{"formula": "Cu3AsSe3S", "sg": "No. 160", "xc": "DFT-PBEsol", "density of states within about 0.2 eV of the Fermi energy [states/eV per atom]": 0.405}